DFT results

B₄AsP₃ in #215 by MGGAC → mean electron mass 0.31 m_e
ScPtCd in #107, at the lattice parameters of ScPtAu by HISS → theoretical band gap 0.0 eV
Fe₂Pd₃Au in #123 by HSEsol → density of states within about 0.2 eV of the Fermi level 0.374 states/eV per atom, spin polarisation near the Fermi level -44.43 %, largest spin moment on one atom 3.542 μB
ScAgGa in #44 by PET-OMat-S (machine-learned potential) → volume 19 Å³/atom